First-principles data

| compound | functional | remark | valence offset (film less substrate) [eV] | conduction offset (film less substrate) [eV] |
|---|---|---|---|---|
| F-43m ZnTe(110)/Fm-3m ZrO2(110) interface | r2SCAN+rVV10 with HSE06 band edges | - | 2.58 | -0.38 |
| P-3m1 MgBr2(0001)/P3121 Te(10-10) interface | r2SCAN+rVV10 with HSE06 band edges | - | -3.30 | 1.75 |
| Cmcm DyCl3(021)/Fm-3m CeO2(111) interface | r2SCAN+rVV10 with HSE06 band edges | 4f levels left out | 0.05 | 1.36 |
| P63/mmc TlInS2(0001) on Immm Sr2PdO3(101) | r2SCAN+rVV10 with HSE06 band edges | - | 0.83 | -0.42 |
| I-42d AgGaTe2(110)/I-42d AgAlTe2(110) interface | HSE06 | not checked against measurements | 0.24 | -0.65 |
| I-42d ZnSnP2(100)/P-4m2 Si3Ge(110) [diamond structure (100)] interface, fit 2 | r2SCAN+rVV10 with HSE06 band edges | not checked against measurements | -0.71 | 0.18 |
| P21 Te2O5(001) on C2/c Nb2O5(100) | r2SCAN+rVV10 with HSE06 band edges | - | 0.27 | -0.51 |
| I4/mcm Ba3TiS5(001)/I4/mmm SnF4(001) interface | r2SCAN+rVV10 with HSE06 band edges | - | 5.45 | 2.11 |
| I-42d CdSnP2(101) on P42/mnm TiO2(110) | r2SCAN+rVV10 with HSE06 band edges | - | 2.53 | 0.36 |
| P63/mmc Li3P(0001)/R-3m Cs2O(0001) interface | r2SCAN+rVV10 with HSE06 band edges | - | -0.62 | -1.60 |
| I-42d CdSnAs2(110) on I-42d CuGaTe2(110) | r2SCAN+rVV10 with dielectric-dependent hybrid r2SCAN band edges | not checked against measurements | -0.19 | -1.14 |
| P4/mmm K2PtCl4(201)/Pmc21 InGaN2(110) [wurtzite (10-10)] interface | r2SCAN+rVV10 with HSE06 band edges | - | -1.29 | 0.19 |